Calculated properties

At the PBEsol level, a neutral In-on-Pt antisite (next to 1 Hf, 3 In, 4 Pt and 3 Sc) in ScHfPt4In2 (space group P-6m2) (32-atom cell) shows an average DOS within approximately ±0.4 eV of the Fermi level of 0.444 states/eV per atom.